compound	space group	case	theory	remark	result	experiment
BiAuO3	Ama2	N substituting for O (1-fold site), 8.33% N	PBE+D3(BJ)	-	theoretical widest gap near the Fermi level 0.654 eV; theoretical gap between filled and empty levels 0.000 eV	-
WMoSe2Te2	P-6m2, hexagonal	neutral Se_W, periodic cell with 24 atoms	HSE06	doubtful: the step to a band edge, which was taken from another method's bands, may not hold here	theoretical gap between filled and empty levels 0.000 eV	-
Pt2Si3	P63/mmc	neutral Pt interstitial, 30-atom cell, Pt-rich	PBE	doubtful: it includes the strain energy of another functional's geometry	defect formation energy 1.47 eV	-
spinel magnesium thioaluminate	-	-	PBEsol	-	density 2.622 g/cm³; mean distance to the nearest neighbour 2.413 Å; lattice constant a 10.15 Å; mean distance from Mg to its 4 nearest neighbours 2.408 Å	-
MgZnGe2O6	C2/c, monoclinic	-	SevenNet-l3i5 (machine-learned potential)	-	bulk modulus 59 GPa	-
YScInN3	Imm2, orthorhombic	(010) surface plane, 9.4 Å thin film	HSE03	-	theoretical band gap 2.16 eV	-
LaVN2F2	Imma	-	PET-MAD-S 1.6 (machine-learned potential)	-	energy of formation -2.36 eV per atom	-
Ta3Se5S	-	sheet	PBEsol	-	theoretical band gap 0.00 eV	-
titanium (Ti)	Fm-3m, cubic	neutral V_Ti, 27 atoms per supercell, pure elements as reference	EAM (force field)	-	defect formation energy 1.87 eV	Ti (P63/mmc): vacancy formation energy = 1.27 eV
Ta6NbRu5Cu2	Pm	-	r²SCAN	-	density of states within about 0.4 eV of the Fermi level 0.572 states/eV per atom	-
ordered GaP0.5As0.5	P-4m2, tetragonal	(100) surface plane, 9.8 Å thin film	PBEsol	-	electron affinity 4.35 eV	-
GeSi5	P3m1, trigonal	(11-20) surface plane, H-passivated thin film, t = 7.8 Å	PBE	-	surface energy relative to the bulk and H2 molecules 0.158 J/m²	-